Computed values

1. TiSi(210) surface reaction CHNH2* → CNH2* + H* (Si-terminated slab, cell edges b < c < a): harmonic transition-state theory on optB88-vdW//rev-vdW-DF2 (remark: the same calculation in rev-vdW-DF2 missed its lab check on barriers) log10 of the forward rate constant in s⁻¹ at 200 °C 3.9, log10 of the forward rate constant in s⁻¹ at 300 °C 5.6, log10 of the forward rate constant in s⁻¹ at 400 °C 6.7, log10 kb (s⁻¹ per site, unit coverages) at 300 °C 8.3
2. dehydrated amorphous SiO2 with strained, exposed Si sites and 1.4 free OH/nm², C atom (in C9H24N3Zr; bonded to 2 H, N and C; C-N 1.47 Å, C-C 1.53 Å) of reacted Zr(NEtMe)4 (split into C9H24N3Zr (on O and Si) and C3H8N (on Si)), coverage 0.69 per nm²: r2SCAN ΔSCF on r2SCAN+rVV10 geometries (remark: not checked against measurements; one small patch, and a learned potential made the glass; the surface is metastable, as it has a lower form; other products may be lower) core-level C 1s binding-energy shift (relative to C bonded to 2 H, N and C in gaseous Zr(NEtMe)4) -0.43 eV, initial-state part of the C 1s shift (relative to C bonded to 2 H, N and C in gaseous Zr(NEtMe)4) 0.25 eV, final-state (screening) part of the C 1s shift (relative to C bonded to 2 H, N and C in gaseous Zr(NEtMe)4) -0.68 eV
3. free pair of neutral yttrium and mercury atoms, lowest electronic state found, classical scattering by the repulsive part of the potential, by centre-of-mass energy: scalar-relativistic LDA (remark: not checked against measurements) elastic momentum-transfer cross section Qm at 100 eV 5.37 Å², elastic momentum-transfer cross section Qm at 300 eV 3.46 Å², elastic momentum-transfer cross section Qm at 1000 eV 2.00 Å², elastic momentum-transfer cross section Qm at 3000 eV 1.10 Å²
4. Si, indium-vacancy complex (Va_Si–In_Si), charge -2, spin 1/2, about C2h symmetry, nucleus: Si with 4 Si at 2.35 to 2.37 Å, 2.35 Å from the atom with the most spin, mean of 4 alike: r2SCAN on HSE06 geometries atomic spin population (Voronoi partitioning) 0.017 electrons